Calculated properties

Q: What does PBE give for the (111) surface of Ba2Si (space group Fm-3m) (13.9 Å film) (remark: doubtful: it includes the strain energy of another functional's geometry)?
A: The surface formation energy is 0.32 J/m².

Experiment gives SiO2 (amorphous, fused silica) a mean surface energy of 0.3 J/m² (approximate, solid-vapour).
Q: What does non-SCC DFTB (tight binding) give for the (001) surface plane of moganite (SiO₂) (3.4 Å film)?
A: The surface formation energy is 1.03 J/m².

When Cu (fcc, Fm-3m) is measured, the mean surface energy is 1.75 J/m².
Q: What does PBEsol give for the (001) surface plane of cubic Cu (space group Fm3̄m) (8.9 Å film)?
A: The surface formation energy is 1.81 J/m².

Q: What does PET-OMat-S (machine-learned potential) give for the (112̄0) surface plane of CuPt-ordered Ga₂AsSb (6.3 Å film)?
A: The surface formation energy is 0.47 J/m².

Task: estimate the PBEsol result for the (100) surface plane of orthorhombic Ga1 Li1 S1 Se1 (space group Pmn2₁) (7.8 Å film).
Answer: surface formation energy 0.32 J/m²

Task: estimate the MACE-MPA-0 (machine-learned potential) result for the (001) surface plane of tetragonal C1 N2 Nb2 Zr1 (space group I4/mmm) (6.7 Å film).
Answer: surface formation energy 0.87 J/m²

In experiments on GaP (F-43m), the surface energy is 0.94 J/m² ((110) face, fracture energy, fracture experiments).
Q: What does r²SCAN+D3(BJ) give for the (0001) surface of GaP (space group R-3m) (18.9 Å film) (remark: doubtful: it includes the strain energy of another functional's geometry)?
A: The surface formation energy is 1.92 J/m².

Task: estimate the PBEsol result for the (111) surface plane of cubic Fe1 H6 Sr2 (space group Fm3̄m) (8.6 Å film) (remark: doubtful).
Answer: surface formation energy 0.54 J/m²

Task: estimate the PET-OMAD-S (machine-learned potential) result for the (110) surface plane of orthorhombic Ge1 Hf1 Te4 (space group Cmc2₁) (7.7 Å film).
Answer: surface formation energy 0.60 J/m²

Q: What does PBE give for the (101̄0) surface plane of rhombohedral Co1 Rh1 (space group R3̄m) (5.3 Å film)?
A: The surface formation energy is 2.21 J/m².

Q: What does PBEsol give for the (110) surface plane of orthorhombic Fe1 Ni1 Pt2 (space group Pmmm) (8.6 Å film)?
A: The surface formation energy is 2.02 J/m².

Task: estimate the SevenNet-l3i5 (machine-learned potential) result for the (110) surface plane of cubic Fe3 Si1 (space group Fm3̄m) (4.0 Å film).
Answer: surface formation energy 1.81 J/m²

Q: What does r2SCAN give for the (0001) surface of trigonal Te (space group P3121) (5.9 Å film)?
A: The surface formation energy is 0.29 J/m².

Task: estimate the PBE result for the (100) surface plane of tetragonal As1 Fe1 S1 Y1 (space group P4/nmm) (8.9 Å film).
Answer: surface formation energy 0.35 J/m²

Measurements on C1 Nb1 (Fm-3m) find a mean surface energy of 2.35 J/m².
Q: What does PET-OMat-S (machine-learned potential) give for the (110) surface plane of cubic C1 Nb1 (space group F4̄3m) (10.2 Å film)?
A: The surface formation energy is 1.79 J/m².

Task: estimate the revPBE result for the (010) surface plane of orthorhombic Ge1 Ni1 Pt1 Si1 (space group Pmc2₁) (6.0 Å film) (remark: doubtful: it includes the strain energy of another functional's geometry).
Answer: surface formation energy 1.54 J/m²

In experiments on the (001) surface of NaBr (Fm-3m), the surface energy is 0.178 J/m² ((001) face, extrapolated to 0 K, cleavage or contact angle).
Q: What does PBE+D3 give for the (001) surface plane of B1 NaBr (11.8 Å film) (remark: doubtful: it includes the strain energy of another functional's geometry)?
A: The surface formation energy is 0.27 J/m².

Q: What does PBE give for the (100) surface of AlVO4 (space group I-4m2) (7.4 Å film)?
A: The surface formation energy is 0.09 J/m².

Q: What does LDA give for the (110) surface plane of tetragonal Cd2 S1 Se1 (space group P4/mmm) (8.2 Å film)?
A: The surface formation energy is 0.43 J/m².

Q: What does SevenNet-l3i5 (machine-learned potential) give for the (112̄0) surface plane of trigonal As1 In3 P1 Sb1 (space group P3m1) (8.7 Å film)?
A: The surface formation energy is 0.35 J/m².

Q: What does RPBE give for the (110) surface of NbMo (space group Pm-3m) (11.4 Å film) (remark: doubtful: it includes the strain energy of another functional's geometry)?
A: The surface formation energy is 2.51 J/m².

Measurements on ZrO2 (monoclinic, P21/c) find a mean surface energy of 3.4 J/m² (surface enthalpy, anhydrous surface, averaged over facets, calorimetry on nanoparticles).
Task: estimate the PBE result for the (001) surface plane of m-ZrO₂ (5.3 Å film).
Answer: surface formation energy 1.05 J/m²

Task: estimate the PBE result for the (110) surface plane of cubic Au1 Ga2 (space group Fm3̄m) (11.0 Å film).
Answer: surface formation energy 0.67 J/m²

Task: estimate the PBEsol result for the (101̄0) surface plane of hexagonal N1 Zr1 (space group P6₃/mmc) (8.2 Å film).
Answer: surface formation energy 1.75 J/m²